Formula  Case  Method  Remark  ²⁹Si isotropic hyperfine coupling constant [MHz]  Anisotropic part b of the silicon-29 hyperfine interaction (where A∥ = a + 2b) [MHz]
3C-silicon carbide  Al–Al complex (Al_Si–Al_Si), 3C polytype, charge -1, spin 1/2, about C2v symmetry, nucleus: Si with 4 C at 1.85 to 1.89 Å, 3.57 Å from the atom with the most spin, mean of 4 alike  HSE06 hybrid DFT  the isotropic part lacks core polarization  7.85  -0.19
silicon-I  Au–Al complex (Au_Si–Al_Si), charge 0, spin 1, about C3v symmetry, nucleus: Si with 4 Si at 2.35 to 2.36 Å, 5.94 Å from the atom with the most spin, mean of 6 alike  DD-PBE0 on HSE06 geometries  the ground state is unsure; the isotropic part lacks core polarization  -7.74  -2.16